Simulation summary

Formula; System; Theory; Remark; Result
regular Si-Si bond with added OH near the interface of SiO2 on Si0.75Ge0.25(001) strained to Si; 1.6 Å deep in Si0.75Ge0.25, measured from interface 1; hybrid DFT (HSE06); "one site in one model; a lower structure may be missing; not checked against measurements"; "binding energy (positive if bound) relative to a free OH radical (charge +1 before and after) 4.63 eV; binding energy (positive if bound) relative to a free OH radical (Fermi level at the VBM of Si0.75Ge0.25) 3.51 eV; binding energy (positive if bound) relative to a free OH radical (Fermi level at mid-gap of Si0.75Ge0.25) 3.05 eV; binding energy (positive if bound) relative to a free OH radical (Fermi level at the CBM of Si0.75Ge0.25) 2.60 eV"
Ge dangling bond (backed by three O) with added OH near the interface of nitrided GeO2 on Ge(001); 5.1 angstroms inside the GeO2 (amorphous) from interface 1; hybrid DFT (HSE06); "one site in one model; the site was built around H, so may be tight; a lower structure may be missing; not checked against measurements"; "binding energy (positive if bound) relative to a free OH radical (charge 0 before and after) 4.44 eV; binding energy (positive if bound) relative to a free OH radical (Fermi level at the CBM of Ge) 4.20 eV"